DFT results

Calculations on rock-salt HgTe (space group Fm-3m) (started as R-3m) with PBE (remark: doubtful) yield an energy per atom referenced to the P3221 structure of 86.13 meV atom⁻¹.

Calculations on SiO2 (space group P6222) with RPBE yield an energy per atom referenced to the P3221 structure of 0.26 meV atom⁻¹.

With HSE06, we obtain for trigonal Se (space group P3121) (remark: doubtful: it includes the strain energy of another functional's geometry) an energy per atom referenced to the P3221 structure of -0.40 meV atom⁻¹.